Simulation summary

With r2SCAN+rVV10, we obtain for a free-standing (101) slab of polar orthorhombic (Pca21) HfO2 with 8 cation layers (1 adsorbed H2O per face in a 36 Å² cell, negative face given 1 H⁺ taken from the positive face, polar direction c) (remark: not checked against measurements) a surface stress fxx (x along the 5.01 Å cell edge, tensile > 0) of 0.54 N/m, a surface stress τ transverse to the 5.01 Å unit-cell edge (τ > 0 tensile) of 5.06 N/m and a magnitude of the surface stress fxy (x along the 5.01 Å cell edge) of 0.83 N/m.

With r2SCAN+rVV10//rev-vdW-DF2, we obtain for C2 adsorbed on the Mo(110) surface precovered with 14.3 × 10^14 O atoms/cm² (supercell area of 1.12 nm²) (remark: the same calculation in rev-vdW-DF2 missed its lab check on clean surfaces; the surface itself rearranges; the layer rearranges into a higher form than its reference, and a lower one may exist; an adsorbed atom has sunk below the surface; the search may have missed a lower arrangement of the layer) a formation energy referenced to gas-phase CH4 and H2 of 5.25 eV and a ΔΔE_ads vs. clean surface (positive = weaker binding) of 3.48 eV.

Calculations on the first transition state for cleavage of the Ge–Si bond in the SiGe cluster model Ge(GeH3)2(OH)-SiH3 by OH⁻ in aqueous solution (3 further explicit waters, etchant at 1 mol/L, associative path; at this point: Ge-O forms and H transfer) with ωB97M-V/SMD//B3LYP-D4 yield a Wiberg bond order (WBO) of the germanium–silicon bond to the leaving group of 0.98, an intrinsic atomic orbital partial charge on the central germanium atom of 0.42 e, an IAO charge q(Si) of the leaving atom of 0.45 e and a Wiberg bond order (WBO) of the forming germanium–oxygen bond of 0.09.

Calculations on N2 adsorbed on the Ru(0001) surface precovered with 11.8 × 10^14 F atoms/cm² (supercell area of 1.02 nm²) with RPBE//rev-vdW-DF2 (remark: the same calculation in rev-vdW-DF2 missed its lab check on clean surfaces) yield an adsorption energy E_ads (negative = bound) of 0.18 eV and a ΔΔE_ads vs. clean surface (positive = weaker binding) of 0.48 eV.